First-principles data

| Formula | Symmetry | Case | Functional | Remark | Result |
|---|---|---|---|---|---|
| cuprous hexafluoroantimonate | R-3, #148 | - | DFT-PBEsol | - | net magnetization 0.01 μB per atom |
| Al6P4SbAs | C222, #21 | - | HLE16 | - | calculated bandgap 2.15 eV |
| ordered Mg0.25Cd0.75S0.5Se0.5 | Fmm2, #42 | - | DFT-HSE06 | - | calculated lowest direct band-gap energy E_dir 2.227 eV |
| Ga5InP4Sb2 | P3m1, #156 | - | DFT-PBEsol | - | atomic volume 23.7 Å³ per atom |
| Mo5CrN6 | C2/m, #12 | in the unit cell of Hf5CrN6 | DFT-r2SCAN | doubtful | net magnetization 0.14 μB per atom |
| HfRh2Cu | P4/mmm | - | DFT-HSE06 | doubtful: it includes the strain energy of another functional's geometry | E_f -0.83 eV atom⁻¹ |
| SnGe3 | R3m | - | DFT-r2SCAN | - | density of states within about 0.2 eV of the Fermi energy 0.035 states/eV per atom |
| Sr2CoPd3Ga4 | P-4m2, #115 | - | MS-PBEl | - | net magnetization 0.12 μB per atom |
| BaCaAg2As2 | P-3m1 | - | BEEF-vdW | - | E_f -0.77 eV atom⁻¹ |
| Y2Cu4As5 | I4/mmm | - | PET-OMAD-S (machine-learned potential) | - | c44 44.94 GPa; Poisson's ratio (Voigt–Reuss–Hill average) 0.300; longitudinal sound speed in the polycrystalline material 4.660 km s⁻¹; polycrystalline transverse sound velocity 2.490 km s⁻¹; elastic-constant Debye temperature TD 320.8 K |
| Cd2HgZnS4 | Pm | Pm order with 62% unlike pairs | DFT-r2SCAN | - | calculated bandgap 1.17 eV |
| CoNiCu3Al5 | Cm | - | DFT-r2SCAN | - | mean distance d_avg of the 11 nearest atoms from the Co site 2.519 Å |
| Cu6SbSn | P-6m2, #187 | - | DFT-r2SCAN | - | E_f 0.06 eV atom⁻¹ |
| MgAg2MnO4 | P2/m, #10 | (001) in-plane biaxial strain of -2.25% | DFT-PBEsol | - | atomic volume 11.2 Å³ per atom |
| RhAl3 | P63/mmc, #194 | - | rSCAN | - | R at 589 nm 44.16 %; real refractive index (589 nm) 3.760; k (589 nm) 2.068; real refractive index (193 nm) 1.897; k (193 nm) 2.840 |
| La3SnN2 | I4/mmm, #139 | in the unit cell of La3SnO2 | SCAN | - | density of states within about 0.2 eV of the Fermi energy 0.514 states/eV per atom |